First-principles data

Crystal  Theory  Remark  CBO (BiVO₄ − TaON) [eV]
BiVO₄ (010) [Pbcn]/TaON (100) [P2₁/c] heterointerface  r2SCAN+rVV10 with HSE06 band edges  this method missed its lab check  -0.52